DFT results

## reaction Ru(Me-amd)2* → Ru(CH3NC(CH3)NCH2)(Me-amd)* + H* on Ru(10-11), Me-amd: N,N'-dimethylacetamidinate
r2SCAN+rVV10//rev-vdW-DF2 results
remark: this method puts whole depositions too far uphill
reaction energy (each species adsorbed separately): -0.44 eV

## clean TiSi2(001) with the C54 structure, reaction HfCl4 → HfCl3* + Cl* at a full inhibitor layer of trimethoxy(propyl)silane (bound by Si(nPr)(OMe)3 → SiC5H13O2* + CH3O*; 1.3 per nm²), 10 Pa gas pressure, 1.57 nm² cell
transition-state theory on rev-vdW-DF2//r2SCAN+rVV10 results
remark: not checked against measurements; from a constrained structure, not a true saddle; the inhibitors move aside, over an unknown barrier; the slab has a lower form; with estimated vibrations
log10 of the net rate per site in s⁻¹, ignoring competing reactions (150 °C): 4.2
log10 of the net rate per site in s⁻¹, ignoring competing reactions (250 °C): 4.1
log10 of the net rate per site in s⁻¹, ignoring competing reactions (350 °C): 4.1

## substitutional N on the O site in amorphous In-Zn-O (In:Zn = 1:2), replacing O that had bonds to Zn (2.00 and 2.09 Å) and In (2.08 and 2.09 Å), n-type limit (E_F at CBM), ½N2 and ½O2 reservoirs
HISS results
remark: a learned potential made the glass; not checked against measurements, and a related check on crystals missed; one site in one model; may include the glass's own relaxation
formation energy (charge +1): 5.31 eV
formation energy (charge -1): 3.80 eV

## diamond cubic Si (#227), Ge interstitial (Ge_i), total spin moment of 1 μB in the +1 charge state and 0 μB in the 0 charge state, with a metastable structure in the +1 charge state
DD-r2SCAN + one-dimensional multiphonon theory with HSE06 coupling results
remark: one charge is never the lowest (negative U); one vibration describes it poorly; from an extrapolated curve; such values missed their lab check badly, and real capture can be far faster
direct multiphonon capture cross-section at 300 K (hole capture at charge 0): 3.9e-14 cm²

## amorphous indium gallium zinc oxide with an atomic ratio of In:Ga:Zn = 4:2:3, Zn atom (bonded to 4 O; 2.90 Å from the defect) at interstitial H (charge -1; as H on metal; nearest metals In at 1.7 Å, In at 2.1 Å, Zn at 2.9 Å, Ga at 3.0 Å and In at 3.1 Å)
r²SCAN results
remark: such values missed their lab check; a learned potential made the glass; usually not the lowest form at this charge
quadrupole coupling C_Q of ⁶⁷Zn: 32.0 MHz
field-gradient asymmetry η: 0.44

## gas-phase reaction SiCl2(CH3)2 → SiCl2(CH2)(CH3) + H
a collision-limit estimate on ωB97M-V//PBE0-D3(BJ) with Lindemann falloff results
remark: not checked against measurements
log10 of an upper bound on the rate constant in s⁻¹ (300 °C, in 100 Pa of N2): -21.3

## SiBr2Cl2 adsorbed on Si-terminated hexagonal MoSi2(10-11)
r2SCAN+rVV10//rev-vdW-DF2 results
remark: the same calculation in rev-vdW-DF2 missed its lab check on binding energies
harmonic free energy of adsorption at 10 Pa (200 °C): 0.79 eV
harmonic free energy of adsorption at 10 Pa (300 °C): 1.05 eV
harmonic free energy of adsorption at 10 Pa (400 °C): 1.30 eV

## insertion TiI4(g) + SiF2(g) → Ti(SiF2I)I3(g)
ωB97M-V//ωB97X-D3(BJ) results
Eckart tunneling factor at the highest transition state (100 °C): 1
Eckart tunneling factor at the highest transition state (200 °C): 1
Eckart tunneling factor at the highest transition state (300 °C): 1
Eckart tunneling factor at the highest transition state (400 °C): 1

## atomic Cl adsorbed on bare Al(111), coverage 0.91 per nm²
RPBE results
remark: the same calculation in r2SCAN+rVV10 missed its lab check
adsorption energy (negative if bound): -3.30 eV
adsorption energy (against half a free Cl2 molecule): -2.01 eV

## clean MgO(100) surface, recoil ejection of Mg from the surface, one trajectory with 12.64 eV imparted along the outward normal to Mg lying 0.04 Å below the uppermost atom and held to the surface by 5 Mg-O bonds, 1.41 nm² surface cell at 0 K
r2SCAN molecular dynamics results
greatest force pulling the Mg back: 5.47 eV/Å
rise of the Mg at the greatest force: 1.52 Å
angle of its flight from the normal (as the Mg comes clear): 1 degrees
kinetic energy of its lateral motion (as the Mg comes clear): 0.00 eV
kinetic energy of the slab (as the Mg comes clear): 0.88 eV
largest displacement in the slab (as the Mg comes clear): 0.31 Å

## layered hexagonal (held flat) AlN with Mg on 25% of the cation sites and Hf on 25% of the cation sites, stress-free, one quasi-random Al24Mg12Hf12N48 cell
HSE06 on r2SCAN+rVV10 geometries results
remark: not checked against measurements
highest filled level relative to the wurtzite phase's (aligned at the anions): 0.30 eV
lowest empty level relative to the wurtzite phase's (aligned at the anions): -0.51 eV

## F⁻ production by DEA to gas-phase SnF4(AsH3) with SnF3(AsH3) as the neutral fragment
r2SCAN-D4//ωB97X-D3(BJ) results
remark: not checked against measurements
thermochemical threshold energy at 0 K: 1.29 eV